Simulation summary

PBE0-D3(BJ)/SMD//B3LYP-D4 run on aqueous-phase scission of the silicon–germanium bond in SiH2(GeH3)-GeH3 (a molecular model for SiGe) by H3PO4, 3 further explicit waters, etchant at 1 mol/L, an alternative to the lowest path found, direct path with no adduct (remark: this method missed its lab check; ωB97M-V's barriers for Ge and SiGe are far above those from measured etch rates) finished: largest free energy barrier at 25 °C measured from the reactants or any preceding minimum = 118.8 kJ mol⁻¹
PBE0-D3(BJ)/SMD//B3LYP-D4 run on aqueous-phase scission of the silicon–oxygen bond in Si(OSiH3)3-OH (a molecular model for SiO2) by H3PO4, 3 further explicit waters, etchant at 1 mol/L, an alternative to the lowest path found, associative path (remark: this method missed its lab check) finished: largest free energy barrier at 25 °C measured from the reactants or any preceding minimum = 69.7 kJ mol⁻¹
PBE0-D3(BJ)/SMD//B3LYP-D4 run on aqueous-phase In–N bond scission by HF + H3O⁺ in the InN model cluster In(OH)2(H2O)-NHIn(OH)2(H2O), 3 further explicit waters, etchant at 1 mol/L, its parts already together, a path on which the metal first binds the new group (remark: this method missed its lab check; the metal has fewer neighbors than in many solids, so may react far more easily than its film; the metal may hold too few waters; ωB97M-V's barriers on metals are below measured ones; forms with a further bridge, which can be much lower, were left out) finished: largest free energy barrier at 25 °C measured from the reactants or any preceding minimum = 64.7 kJ mol⁻¹, per-bond log10 TST rate (rate in s⁻¹) for 1 M preassociated etchant at T = 25 °C = 1.5
LC-ωPBE-D3(BJ)/SMD//B3LYP-D4 run on hydrolytic scission of the Si–N linkage of Si(NHSiH3)2F-NHSiH3, a molecular model of silicon nitride, facilitated by 1,2-diaminoethane in aqueous medium, 3 further explicit waters, etchant at 1 mol/L, associative path (remark: this method missed its lab check; ωB97M-V's Si-N barriers are far below those from measured etch rates) finished: largest free energy barrier at 25 °C measured from the reactants or any preceding minimum = 49.4 kJ mol⁻¹, log10(k_Eyring/s⁻¹) per bond at 25 °C with 1 mol/L etchant = 4.1
ωB97M-V/SMD//B3LYP-D4 run on aqueous cleavage of the Si-O bond of Si(OH)-O at a corner of the cage Si4O6, whose other corners bear H (a cluster model of SiO2) by HF, 3 further explicit waters, etchant at 1 mol/L, associative path (remark: this method missed its lab check) finished: largest free energy barrier at 25 °C measured from the reactants or any preceding minimum = 43.7 kJ mol⁻¹, log10(k_Eyring/s⁻¹) per bond at 25 °C with 1 mol/L etchant = 5.1, decimal logarithm of the second-order Eyring rate coefficient per bond in dm³ mol⁻¹ s⁻¹ at 25 °C and infinite dilution = 5.1
ωB97M-V/SMD//B3LYP-D4 run on HF-induced splitting of the Si–N bond in a water-solvated silicon nitride cluster (Si(NH2)(OH)2-N(SiH3)2), 3 further explicit waters, etchant at 1 mol/L, associative path (remark: this method missed its lab check; probably overstates the barrier, as another protonated group would leave first; a lower path may exist; ωB97M-V's Si-N barriers are far below those from measured etch rates) finished: largest free energy barrier at 25 °C measured from the reactants or any preceding minimum = 76.0 kJ mol⁻¹, log10(k_Eyring/s⁻¹) per bond at 25 °C with 1 mol/L etchant = -0.5, decimal logarithm of the second-order Eyring rate coefficient per bond in dm³ mol⁻¹ s⁻¹ at 25 °C and infinite dilution = 5.1
LC-ωPBE-D3(BJ)/SMD//B3LYP-D4 run on the aqueous oxidation of the Si-C bond of SiF3-CH3 (a cluster model of a low-k organosilicate) by peracetic acid, 3 further explicit waters, etchant at 1 mol/L, multistep oxidation (remark: this method missed its lab check) finished: largest free energy barrier at 25 °C measured from the reactants or any preceding minimum = 158.2 kJ mol⁻¹, log10(k_Eyring/s⁻¹) per bond at 25 °C with 1 mol/L etchant = -14.9
DLPNO-CCSD(T)/CBS//B3LYP-D4 plus ωB97M-V/SMD solvation run on Ge-H oxidation of GeH(GeH3)2-H (Ge cluster model) by H2O2(aq), 3 further explicit waters, etchant at 1 mol/L, one-step oxidation (remark: this method missed its lab check; B3LYP-D4 and ωB97M-V disagree, so the saddle may be misplaced; ωB97M-V's barriers for Ge and SiGe are far above those from measured etch rates) finished: largest free energy barrier at 25 °C measured from the reactants or any preceding minimum = 132.1 kJ mol⁻¹, log10(k_Eyring/s⁻¹) per bond at 25 °C with 1 mol/L etchant = -10.4
r2SCAN-D4/SMD//B3LYP-D4 run on aqueous cleavage of the Si-O bond of Si(OH)3-OSO2OH (a cluster model of SiO2 in sulfuric acid) by water (helped by H3PO4), 3 further explicit waters, etchant at 1 mol/L, associative path (remark: this method missed its lab check) finished: largest free energy barrier at 25 °C measured from the reactants or any preceding minimum = 42.3 kJ mol⁻¹, log10(k_Eyring/s⁻¹) per bond at 25 °C with 1 mol/L etchant = 5.4
DLPNO-CCSD(T)/CBS//B3LYP-D4 plus ωB97M-V/SMD solvation run on aqueous oxidation of the Si-Si bond of Si(BH3⁻)(SiH3)(OH)-SiH3 (a cluster model of silicon with boron) by HO2⁻, 3 further explicit waters, etchant at 1 mol/L, multistep oxidation (remark: this method missed its lab check; continuum solvation is poor at so high a charge) finished: largest free energy barrier at 25 °C measured from the reactants or any preceding minimum = 53.5 kJ mol⁻¹, log10(k_Eyring/s⁻¹) per bond at 25 °C with 1 mol/L etchant = 3.4
LC-ωPBE-D3(BJ)/SMD//B3LYP-D4 run on reaction in which H3PO4 cleaves the Nb–N bond of NbO(OH)2-NHNbO(OH)2, a model fragment of an oxidised niobium nitride surface, in an aqueous medium, 3 further explicit waters, etchant at 1 mol/L, an alternative to the lowest path found, a path on which the metal first binds the new group (remark: this method missed its lab check; the metal has fewer neighbors than in many solids, so may react far more easily than its film; the metal may hold too few waters; ωB97M-V's barriers on metals are below measured ones; forms with a further bridge, which can be much lower, were left out) finished: largest free energy barrier at 25 °C measured from the reactants or any preceding minimum = 40.8 kJ mol⁻¹
r2SCAN-D4/SMD//B3LYP-D4 run on Si–N bond scission by N(CH3)4⁺/OH⁻ in water for the Si(OH)3-NH2 cluster model of silicon nitride, 3 further explicit waters, etchant at 1 mol/L, its parts already together, an alternative to the lowest path found, associative path (remark: this method missed its lab check; ωB97M-V's Si-N barriers are far below those from measured etch rates) finished: largest free energy barrier at 25 °C measured from the reactants or any preceding minimum = 54.7 kJ mol⁻¹
PBE0-D3(BJ)/SMD//B3LYP-D4 run on the aqueous cleavage of the Si-H bond of Si(OSiH3)3-H (a cluster model of silicon's native oxide) by HF with acetic acid, 3 further explicit waters, etchant at 1 mol/L, its parts already together, associative path (remark: this method missed its lab check) finished: largest free energy barrier at 25 °C measured from the reactants or any preceding minimum = 76.9 kJ mol⁻¹, per-bond log10 TST rate (rate in s⁻¹) for 1 M preassociated etchant at T = 25 °C = -0.7
LC-ωPBE-D3(BJ)/SMD//B3LYP-D4 run on Si–N bond scission by NH4⁺/HF2⁻ in water for the SiF3-N(SiH3)2 cluster model of silicon nitride, 3 further explicit waters, etchant at 1 mol/L, its parts already together, an alternative to the lowest path found, associative path (remark: this method missed its lab check; rough, as a constrained structure stands in for a saddle; ωB97M-V's Si-N barriers are far below those from measured etch rates) finished: largest free energy barrier at 25 °C measured from the reactants or any preceding minimum = 36.3 kJ mol⁻¹
ωB97M-V/C-PCM//B3LYP-D4 run on the aqueous cleavage of the Si-N bond of Si(CH3)(NH2)2-NHSiH3 (a cluster model of SiCN) by acid hydrolysis with H3O⁺, 3 further explicit waters, etchant at 1 mol/L, associative path (remark: this method missed its lab check; probably overstates the barrier, as another protonated group would leave first; ωB97M-V's Si-N barriers are far below those from measured etch rates) finished: Gibbs energy of activation at 25 °C taken as the largest increase from the reactants or any preceding minimum on or off the reaction path = 73.2 kJ mol⁻¹, log10(k_Eyring/s⁻¹) per bond at 25 °C with 1 mol/L etchant = 0.0
ωB97M-V/C-PCM//B3LYP-D4 run on rupture of the Si–Si bond in Si(SiH3)2(OH)-SiH3 (a cluster representing silicon) by hydrolysis in aqueous medium with HF as promoter, 3 further explicit waters, etchant at 1 mol/L, associative path (remark: this method missed its lab check) finished: largest free energy barrier at 25 °C measured from the reactants or any preceding minimum = 140.1 kJ mol⁻¹, log10(k_Eyring/s⁻¹) per bond at 25 °C with 1 mol/L etchant = -11.7
LC-ωPBE-D3(BJ)/SMD//B3LYP-D4 run on the aqueous cleavage of the Si-O bond of SiF-O at a corner of the cage Si4O6, whose other corners bear H (a cluster model of SiO2) by F⁻, 3 further explicit waters, etchant at 1 mol/L, an alternative to the lowest path found, associative path (remark: this method missed its lab check) finished: largest free energy barrier at 25 °C measured from the reactants or any preceding minimum = 46.7 kJ mol⁻¹
LC-ωPBE-D3(BJ)/SMD//B3LYP-D4 run on aqueous cleavage of the Hf-O bond of Hf(OH)3-OY(OH)2(H2O) (a cluster model of doped or mixed HfO2) by acid hydrolysis with H3O⁺, 3 further explicit waters, etchant at 1 mol/L, hydrolysis (remark: this method missed its lab check; the metal has fewer neighbors than in many solids, so may react far more easily than its film; the metal may hold too few waters; ωB97M-V's barriers on metals are below measured ones; forms with a further bridge, which can be much lower, were left out) finished: largest free energy barrier at 25 °C measured from the reactants or any preceding minimum = 38.6 kJ mol⁻¹, log10(k_Eyring/s⁻¹) per bond at 25 °C with 1 mol/L etchant = 6.0
LC-ωPBE-D3(BJ)/SMD//B3LYP-D4 run on aqueous cleavage of the Si-O bond of Si(CH3)3-OSi(OH)3 (a cluster model of a silylated oxide or low-k film) by water (helped by F⁻), 3 further explicit waters, etchant at 1 mol/L, direct path with no adduct (remark: this method missed its lab check) finished: largest free energy barrier at 25 °C measured from the reactants or any preceding minimum = 118.0 kJ mol⁻¹, log10(k_Eyring/s⁻¹) per bond at 25 °C with 1 mol/L etchant = -7.9
ωB97M-V/SMD//B3LYP-D4 run on aqueous-phase scission of the gallium–arsenic bond in GaCl2(H2O)-AsH2 (a molecular model for GaAs) by H3PO4, 3 further explicit waters, etchant at 1 mol/L, a path on which the metal first binds the new group (remark: this method missed its lab check; the metal has fewer neighbors than in many solids, so may react far more easily than its film; the metal may hold too few waters; ωB97M-V's barriers on metals are below measured ones) finished: largest free energy barrier at 25 °C measured from the reactants or any preceding minimum = 58.3 kJ mol⁻¹, log10(k_Eyring/s⁻¹) per bond at 25 °C with 1 mol/L etchant = 2.6
r2SCAN-D4/SMD//B3LYP-D4 run on NH2O⁻-mediated Si–N bond breaking in the Si(OH)3-NH2 cluster model of silicon nitride in water, 3 further explicit waters, etchant at 1 mol/L, associative path (remark: this method missed its lab check; ωB97M-V's Si-N barriers are far below those from measured etch rates) finished: largest free energy barrier at 25 °C measured from the reactants or any preceding minimum = 39.2 kJ mol⁻¹, log10(k_Eyring/s⁻¹) per bond at 25 °C with 1 mol/L etchant = 5.9
PBE0-D3(BJ)/SMD//B3LYP-D4 run on the aqueous cleavage of the Hf-O bond of Hf(OH)3-OY(OH)2(H2O) (a cluster model of doped or mixed HfO2) by HF with H3O⁺, 3 further explicit waters, etchant at 1 mol/L, its parts already together, a path on which the metal first binds the new group (remark: this method missed its lab check; the metal has fewer neighbors than in many solids, so may react far more easily than its film; the metal may hold too few waters; ωB97M-V's barriers on metals are below measured ones; forms with a further bridge, which can be much lower, were left out) finished: largest free energy barrier at 25 °C measured from the reactants or any preceding minimum = 37.0 kJ mol⁻¹, per-bond log10 TST rate (rate in s⁻¹) for 1 M preassociated etchant at T = 25 °C = 6.3
ωB97M-V/C-PCM//B3LYP-D4 run on aqueous oxidation of the Si-Si bond of SiH2-SiH2 in the ring SiH2(SiH2)3 (a cluster model of amorphous silicon) by HO2⁻, 3 further explicit waters, etchant at 1 mol/L, an alternative to the lowest path found, multistep oxidation (remark: this method missed its lab check) finished: largest free energy barrier at 25 °C measured from the reactants or any preceding minimum = 47.6 kJ mol⁻¹
r2SCAN-D4/SMD//B3LYP-D4 run on the aqueous cleavage of the Si-O bond of Si(OH)3-OZr(OH)3 (a cluster model of a silicate of Zr) by HF, 3 further explicit waters, etchant at 1 mol/L, an alternative to the lowest path found, associative path (remark: this method missed its lab check; the metal has fewer neighbors than in many solids, so may react far more easily than its film; the metal may hold too few waters; forms with a further bridge, which can be much lower, were left out) finished: largest free energy barrier at 25 °C measured from the reactants or any preceding minimum = 58.2 kJ mol⁻¹
ωB97M-V/C-PCM//B3LYP-D4 run on aqueous cleavage of the Si-N bond of Si(NH2)2(OH)-NHSiH3 (a cluster model of silicon nitride) by NH2OH (by its O), 3 further explicit waters, etchant at 1 mol/L, an alternative to the lowest path found, associative path (remark: this method missed its lab check; ωB97M-V's Si-N barriers are far below those from measured etch rates) finished: largest free energy barrier at 25 °C measured from the reactants or any preceding minimum = 80.1 kJ mol⁻¹
LC-ωPBE-D3(BJ)/SMD//B3LYP-D4 run on H3O⁺-assisted hydrolysis of Si(OH)3–OSi(OH)F2 (a cluster mimicking SiO2) at the Si–O bond in water, 3 further explicit waters, etchant at 1 mol/L, associative path (remark: this method missed its lab check; probably too high, as the hydronium must stay beside the bond) finished: largest free energy barrier at 25 °C measured from the reactants or any preceding minimum = 87.7 kJ mol⁻¹, log10(k_Eyring/s⁻¹) per bond at 25 °C with 1 mol/L etchant = -2.6
ωB97M-V/SMD//B3LYP-D4 run on Si-O hydrolysis aided by H2PO4⁻ (aqueous, SiO2 modeled as the cluster Si(OH)2F-OSiH3), 3 further explicit waters, etchant at 1 mol/L, an alternative to the lowest path found, associative path (remark: this method missed its lab check) finished: largest free energy barrier at 25 °C measured from the reactants or any preceding minimum = 51.0 kJ mol⁻¹
LC-ωPBE-D3(BJ)/SMD//B3LYP-D4 run on aqueous cleavage of the Sb-O bond of Sb(OH)2-OSb(OH)2 (a cluster model of the native oxide of a III-V compound of Sb) by HF, 3 further explicit waters, etchant at 1 mol/L, associative path (remark: this method missed its lab check) finished: Gibbs energy of activation at 25 °C taken as the largest increase from the reactants or any preceding minimum on or off the reaction path = 40.6 kJ mol⁻¹, log10(k_Eyring/s⁻¹) per bond at 25 °C with 1 mol/L etchant = 5.7
ωB97M-V/C-PCM//B3LYP-D4 run on Si–Cl bond cleavage in SiCl2(OH)-Cl by OH⁻ in aqueous solution, 3 further explicit waters, etchant at 1 mol/L, an alternative to the lowest path found, direct path with no adduct (remark: this method missed its lab check) finished: largest free energy barrier at 25 °C measured from the reactants or any preceding minimum = 61.1 kJ mol⁻¹
ωB97M-V/C-PCM//B3LYP-D4 run on the aqueous cleavage of the Si-O bond of Si(OH)F2-OSiH3 (a cluster model of SiO2) by water (helped by H2SO4), 3 further explicit waters, etchant at 1 mol/L, its parts already together, associative path (remark: this method missed its lab check) finished: largest free energy barrier at 25 °C measured from the reactants or any preceding minimum = 52.2 kJ mol⁻¹, per-bond log10 TST rate (rate in s⁻¹) for 1 M preassociated etchant at T = 25 °C = 3.6
r2SCAN-D4/SMD//B3LYP-D4 run on Si–O bond-breaking step in the wet etching of SiO2 (modeled by the Si(OSiH3)F2-OSiH3 cluster) by CH3COOH(aq), 3 further explicit waters, etchant at 1 mol/L, associative path (remark: this method missed its lab check) finished: largest free energy barrier at 25 °C measured from the reactants or any preceding minimum = 77.9 kJ mol⁻¹, log10(k_Eyring/s⁻¹) per bond at 25 °C with 1 mol/L etchant = -0.9
ωB97M-V/C-PCM//B3LYP-D4 run on Si–O bond cleavage in Si(OH)3-OSiH3 (a cluster model of SiO2) by F⁻ in aqueous solution, no further explicit waters, etchant at 1 mol/L, associative path (remark: this method missed its lab check; with so few waters the separated reactants lie too high, so the etchant seems too reactive) finished: largest free energy barrier at 25 °C measured from the reactants or any preceding minimum = 40.7 kJ mol⁻¹, log10(k_Eyring/s⁻¹) per bond at 25 °C with 1 mol/L etchant = 5.7